Computed values

YZnGa (P63/mmc) by DFT-r2SCAN => net magnetic moment μ 0.00 μB/atom